First-principles data

Within rVV10, a neutral V_Pt center (next to 6 Se) in TiPt₂SSe₅ (P3m1) (36-atom cell) is found to have a density of states within about 0.4 eV of the Fermi level of 0.399 states/eV per atom.